DFT results

HCOOH* dissociation to COOH* and H* on the Ru(0001) surface with 1.3 preadsorbed EtCp ligands per nm², slab cell with a surface area of 1.59 nm² by harmonic transition-state theory on RPBE//rev-vdW-DF2 (remark: any barrier to entering the layer is left out) → log10 of the reaction probability per collision from the gas (300 °C, if the layer doesn't block it) -8.0
the reaction SiH4* → SiH3* + H* on Mo(110) precovered with 3.6 Br per nm², 1.12 nm² cell by harmonic transition-state theory on RPBE//rev-vdW-DF2 → log10 of the reaction probability per collision from the gas (300 °C, if the layer doesn't block it) 0.0